Calculated properties

At the r2SCAN level, Tm6C2O2N in P-3m1 shows a bulk modulus of 121 GPa.

According to r2SCAN, GaAl2As3 in P3m1 has a bulk modulus of 75 GPa.

According to r2SCAN, CaO has a bulk modulus of 117 GPa. In experiments on CaO (Fm-3m), the bulk modulus is 112 GPa (298 K, isothermal).

At the r2SCAN level, LuTaN2 in P63/mmc shows a bulk modulus of 276 GPa.

At the r2SCAN level, Gd2AsO2 in Cmce shows a bulk modulus of 63 GPa.

According to r2SCAN, Ti2O2N in Pmmn has a bulk modulus of 210 GPa.

According to r²SCAN+rVV10, InSiPSe in R3m has a bulk modulus of 34 GPa.

According to r2SCAN, Sc4N3 in Cmmm has a bulk modulus of 164 GPa.